formula & space group & method & highest ⁹³Nb NQR transition frequency ν_NQR [MHz] \\
\hline
hexagonal titanium niobium gallium antimonide (Ti7Nb3Ga3Sb3) & P-62m, hexagonal & r2SCAN+rVV10 & 7.04 \\